First-principles data

DFT-r2SCAN run on 2H-AlN, point defect Ag(Al), q = -2 finished: distance from Ag to N (the 3 nearest N) = 2.23 Å, stretching force constant between Ag and N (the 3 nearest N) = 5.2 eV/Å², distance from Ag to N (the 4th nearest N) = 2.24 Å, stretching force constant between Ag and N (the 4th nearest N) = 4.5 eV/Å²